Ge2N2O (Imm2) / HSE06 / computed band gap: 4.3 eV
Ga2Si2Y (C2/m, #12) / r²SCAN / volume: 19 Å³/atom
HfIr (P4/mmm, #123) / HSEsol / computed band gap: 0.0 eV
Cs3F2Br (P-3m1), -3% biaxial strain in the (10-10) plane / HSE06+BSE / binding energy of the lowest direct exciton: 0.802 eV / energy of the lowest bright exciton: 4.726 eV / refractive index at 589 nm with excitons: 1.715
PbSiO4 (I-4) / HSE06+BSE / binding energy of the lowest direct exciton: 1.591 eV / energy of the lowest bright exciton: 2.454 eV
Hf3N4W (Cmmm, #65) / r2SCAN+rVV10 / formation energy: -1.6 eV/atom
Au3NbTa (Cmcm, #63) / r2SCAN+SOC / density of states within about 0.4 eV of the Fermi level: 0.643 states/eV per atom
FrHgLiS2 (I-4m2, #119) / PBEsol / hole mass (harmonic mean over directions): 0.451 m_e / shear modulus (Hill average): 16.89 GPa / Young's modulus (Hill average): 42.32 GPa / elastic constant C11: 62.70 GPa / elastic constant C12: 11.46 GPa
CuAl7 (P-1) / HSE06 / density of states within about 0.2 eV of the Fermi level: 0.341 states/eV per atom
Al5N3O3 (Pmm2, #25) / HSE06 / electron effective mass: 0.52 m_e
SY2 (P63mc, #186), keeping the Sc2S lattice / r2SCAN+SOC / density of states within about 0.2 eV of the Fermi level: 0.544 states/eV per atom
In6BP4As3 (R3m) / PET-OMat-S (machine-learned potential) (remark: without LO-TO splitting) / highest zone-center phonon: 587 cm-1
Nb2Pt (P4/nmm, #129) / rev-vdW-DF2 / lowest optical phonon at the zone centre (negative if imaginary): 72.68 cm⁻¹
CaCr4MnSe8 (F-43m, #216), under uniaxial strain of +0.5% in the [111] direction / PBEsol / lowest optical phonon at the zone centre (negative if imaginary): 73.25 cm⁻¹
HOSeY (P21/m, #11), (001) plane strained biaxially by -3% / HSE06 / volume: 16 Å³/atom
BaIrO6Si (P312, #149), under uniaxial strain of -1% in the [11-20] direction / HSE06 (remark: doubtful) / computed band gap: 1.0 eV